DFT results

When FePdNi [No. 107] is calculated with PET-OMat-S (machine-learned potential), the min. optical phonon freq. at Γ (imag. as negative) is 132.5 cm-1. When MgCdSSe [No. 8] is calculated with GGA-PBEsol, the min. optical phonon freq. at Γ (imag. as negative) is 41.18 cm-1.